Within DFT-HSE06, MnZnKBr5 (space group C2/c, #15) is found to have a magnitude of the largest Mn magnetic moment within atomic spheres of 4.50 μ_B.